First-principles data

Sn3S2Se4 in No. 164, P-3m1 atomic arrangement with 17% mixed pairs by SCAN (remark: doubtful: it includes the strain energy of another functional's geometry) => total energy with respect to the P-3m1 configuration with 33% unlike-atom pairs -0.036 meV/atom
Pb3HgTe4 in No. 123 by GGA-PBEsol => E_form -0.26 eV per atom
C6H14N4O4Te2 in P-1, at 1 GPa by r2SCAN+D3(BJ) => maximum distance from O to its first-shell neighbors 1.444 angstrom, relative change in volume ΔV/V0 -9.200 %
WMoIrCu in No. 25, at 10 GPa by r²SCAN => mean atomic volume 13.9 Å³/atom
Au2Pt7 in No. 162 by r²SCAN => density of states within about 0.2 eV of the Fermi energy 1.230 states/eV per atom
K3Ag2AuAs2 in No. 11 by PET-OMat-S (machine-learned potential) => bulk modulus 22 GPa
TaNbB4 in No. 47 by N12 (remark: doubtful) => density of states within about 0.4 eV of the Fermi energy 0.328 states/eV per atom
Sr2Ag2PtO2Se2 in No. 139 by PBEsol+U => calculated energy band gap 0.00 eV
Ag3PS4 in Pmn21 by r²SCAN => maximum distance from S to its first-shell neighbors 2.066 angstrom
Zr3W3Ir2 in No. 25 by PET-MAD-S 1.6 (machine-learned potential) => bulk modulus 190 GPa
LiTiSn2O6 in No. 87 by HSE => density of states within about 0.2 eV of the Fermi energy 0.173 states/eV per atom
LaPb in No. 221, lattice fixed to that of LaIn by GGA-PBEsol => density of states within about 0.2 eV of the Fermi energy 1.402 states/eV per atom, avg. Fermi velocity vF 3.942 10⁵ m/s, elastic stiffness constant C11 5.62 GPa, elastic stiffness constant C12 93.49 GPa, elastic stiffness constant C44 -0.09 GPa
rhombohedral Ba2BiTaO6 by GGA-PBEsol => electron effective mass m* 0.48 m_0
FePt2Zn in No. 123, (001) biaxial strain, ε∥ = +2.4%, ε⊥ = 0 by SOGGA (remark: doubtful) => MAE (positive for easy axis) -0.067 meV/atom, E_MCA/V (easy axis positive) -0.753 MJ/m³
La2NiO4 in No. 139 by r²SCAN (remark: not the ground state) => cell length a 3.885 angstrom, lattice parameter c 12.49 angstrom, density 7.059 g cm⁻³, mean NN distance 2.130 angstrom, shortest center-to-vertex distance in the Ni coordination polyhedron 1.942 angstrom, maximum distance from Ni to its first-shell neighbors 1.942 angstrom [experiment: a = 3.855, c = 12.652 Å (K2MgF4 type); La2NiO4 (Fmmm): density 7.02 g/cm³ (powder, 298 K, from literature cell parameters, X-ray density)]
RuNiGeSi in No. 4 by r²SCAN => calculated energy band gap 0.00 eV